DFT results

We ran r²SCAN+rVV10 on orthorhombic RuB₂(001) on top of tetragonal SnO₂(101) and found that its shortest distance across is 2.04 Å and its interface dipole is -2.00 eV.